When LaZrAs [P4/nmm] is calculated with DFT-PBEsol, the product of resistivity and electron mean free path in the ab plane is 22.61 10⁻¹⁶ Ω m², the product of resistivity and electron mean free path along the c direction is 38.74 10⁻¹⁶ Ω m², the polycrystalline Poisson's ratio ν (Hill average) is 0.346, the longitudinal wave velocity of the polycrystalline aggregate is 4.161 km/s, the transverse elastic wave velocity in the polycrystal is 2.018 km/s and the θD from the mean sound velocity is 234.3 K. We ran BLYP on SrCa2Au [P4mm] and found that its product of resistivity and electron mean free path in the ab plane is 20.48 10⁻¹⁶ Ω m² and its product of resistivity and electron mean free path along the c direction is 20.33 10⁻¹⁶ Ω m². We ran DFT-r2SCAN on TiZn₂Sb [I4̄m2] (in the ZrZn₂Sb lattice) and found that its product of resistivity and electron mean free path in the ab plane is 15.13 10⁻¹⁶ Ω m² and its product of resistivity and electron mean free path along the c direction is 23.24 10⁻¹⁶ Ω m². We ran DFT-r2SCAN on Ta₂RhPd [P4/mmm] and found that its product of resistivity and electron mean free path in the ab plane is 6.951 10⁻¹⁶ Ω m² and its product of resistivity and electron mean free path along the c direction is 8.043 10⁻¹⁶ Ω m². When SrMgPd₂ [R3̄m] is calculated with DFT-r2SCAN, the product of resistivity and electron mean free path in the ab plane is 11.59 10⁻¹⁶ Ω m² and the product of resistivity and electron mean free path along the c direction is 25.38 10⁻¹⁶ Ω m². We ran DFT-PBEsol on RuNi [P3̄m1] and found that its product of resistivity and electron mean free path in the ab plane is 5.758 10⁻¹⁶ Ω m² and its product of resistivity and electron mean free path along the c direction is 5.159 10⁻¹⁶ Ω m². When BaY [P6̄m2] is calculated with DFT-PBEsol, the product of resistivity and electron mean free path in the ab plane is 14.51 10⁻¹⁶ Ω m² and the product of resistivity and electron mean free path along the c direction is 16.77 10⁻¹⁶ Ω m². When Ru2GeGa [P4/mmm] is calculated with DFT-r2SCAN, the product of resistivity and electron mean free path in the ab plane is 8.634 10⁻¹⁶ Ω m² and the product of resistivity and electron mean free path along the c direction is 8.733 10⁻¹⁶ Ω m². We ran DFT-PBEsol on SrCdSi [I4̄m2] and found that its product of resistivity and electron mean free path in the ab plane is 18.19 10⁻¹⁶ Ω m², its product of resistivity and electron mean free path along the c direction is 38.98 10⁻¹⁶ Ω m², its polycrystalline Poisson's ratio ν (Hill average) is 0.268, its longitudinal wave velocity of the polycrystalline aggregate is 4.201 km/s, its transverse elastic wave velocity in the polycrystal is 2.365 km/s and its θD from the mean sound velocity is 265.2 K. We ran DFT-PBEsol on Hf2PtPd [P4/mmm] and found that its product of resistivity and electron mean free path in the ab plane is 7.085 10⁻¹⁶ Ω m² and its product of resistivity and electron mean free path along the c direction is 6.800 10⁻¹⁶ Ω m². When InLaCuGa2 [I-4m2] is calculated with DFT-PBEsol, the product of resistivity and electron mean free path in the ab plane is 19.66 10⁻¹⁶ Ω m², the product of resistivity and electron mean free path along the c direction is 20.24 10⁻¹⁶ Ω m², the polycrystalline Poisson's ratio ν (Hill average) is 0.253, the longitudinal wave velocity of the polycrystalline aggregate is 4.439 km/s, the transverse elastic wave velocity in the polycrystal is 2.553 km/s and the θD from the mean sound velocity is 310.8 K. When Hf₂CSn [R3̄m] is calculated with DFT-PBEsol, the product of resistivity and electron mean free path in the ab plane is 9.520 10⁻¹⁶ Ω m² and the product of resistivity and electron mean free path along the c direction is 27.65 10⁻¹⁶ Ω m². When Hf₄ZnCu [P4/mmm] is calculated with DFT-PBEsol, the product of resistivity and electron mean free path in the ab plane is 11.78 10⁻¹⁶ Ω m², the product of resistivity and electron mean free path along the c direction is 21.44 10⁻¹⁶ Ω m², the polycrystalline Poisson's ratio ν (Hill average) is 0.310, the longitudinal wave velocity of the polycrystalline aggregate is 3.941 km/s, the transverse elastic wave velocity in the polycrystal is 2.067 km/s and the θD from the mean sound velocity is 260.0 K. We ran DFT-PBEsol on La₂Ni₂GeP [P6̄m2] and found that its product of resistivity and electron mean free path in the ab plane is 18.04 10⁻¹⁶ Ω m², its product of resistivity and electron mean free path along the c direction is 66.24 10⁻¹⁶ Ω m², its polycrystalline Poisson's ratio ν (Hill average) is 0.332, its longitudinal wave velocity of the polycrystalline aggregate is 4.758 km/s, its transverse elastic wave velocity in the polycrystal is 2.388 km/s and its θD from the mean sound velocity is 296.2 K. We ran DFT-r2SCAN on LaPdAl [P6̄m2] and found that its product of resistivity and electron mean free path in the ab plane is 13.02 10⁻¹⁶ Ω m² and its product of resistivity and electron mean free path along the c direction is 12.08 10⁻¹⁶ Ω m². We ran WC on Li [Im-3m] (+2.4% uniaxial strain along [001], other dimensions held) and found that its product of resistivity and electron mean free path in the ab plane is 9.799 10⁻¹⁶ Ω m² and its product of resistivity and electron mean free path along the c direction is 9.806 10⁻¹⁶ Ω m².